DFT results

We ran RPBE on copper solute at the Σ9 (114)[1-10] coincidence-site-lattice symmetric tilt boundary in bcc tungsten (one solute atom per 0.85 nm²) (remark: the same calculation in r2SCAN missed its lab check) and found that its segregation energy at the most stable site, relative to a substitutional site in bulk W (negative = favorable segregation) is -1.02 eV.